First-principles data

the monoclinic Ca2CoTeO6 (0 1 0) surface (space group P21/c) (film thickness 5.6 Å) was studied in GGA-PBEsol (remark: doubtful), where its ionisation energy equals 5.22 eV.